Computed values

GGA-PBEsol run on U₂PtC₂ [I4/mmm] finished: lattice constant a = 3.480 Å, c = 12.38 Å
r²SCAN run on Ti₅Si₄ [P4₁2₁2], Ga incorporated on the Si sublattice (Ga_Si) (site 2 of 2), 1/16 substitution finished: lattice constant a = 6.701 Å, c = 12.16 Å, average nearest-neighbor distance at the 9-coordinate dopant site = 2.679 Å, change in average atomic volume = 0.542 %
r²SCAN run on rock salt cadmium sulfide, Lu incorporated on the Cd sublattice (Lu_Cd), dopant: Lu, 3.7% finished: lattice constant a = 5.462 Å, average nearest-neighbor distance at the 6-coordinate dopant site = 2.697 Å, change in average atomic volume = 0.500 %
r²SCAN run on Ba2IrO6 [P63mc] finished: lattice constant a = 5.725 Å, c = 9.288 Å
HSE run on CaNiF₆ [R3̄] finished: lattice constant a = 5.244 Å, c = 13.94 Å
GGA-PBEsol run on PtMn [P4/mmm], Al incorporated on the Pt sublattice (Al_Pt), 1/16 substitution (remark: doubtful: the run may have ended in a false, metastable or unconverged electronic or spin state) finished: lattice constant a = 2.720 Å, c = 3.740 Å, average nearest-neighbor distance at the 12-coordinate dopant site = 2.693 Å, change in average atomic volume = -0.395 %
GGA-PBEsol run on Co3GaAl3 [R-3m], In substituting for Ga, 1 in 4 finished: lattice constant a = 8.019 Å, c = 4.885 Å, average nearest-neighbor distance at the 6-coordinate dopant site = 2.527 Å, change in average atomic volume = 1.940 %
HSE run on Cs₂MnCl₆ [Fm3̄m] finished: lattice constant a = 10.45 Å, volumetric mass density = 3.106 g/cm^3, ⟨dNN⟩ = 2.599 Å, smallest interatomic separation = 2.282 Å [experiment: a = 10.17 Å (K2PtCl6 type, X-ray powder diffraction)]